Calculated properties

crystal	symmetry	system	theory	shortest Re–Re distance [Å]	closest Re···Mo contact [Å]	shortest Mo–Mo distance [Å]
molybdenum	Im-3m, No. 229	random distribution of Re on the Mo sublattice, 6.0 defects per 100 lattice sites	GGA-PBEsol	2.70	2.69	2.68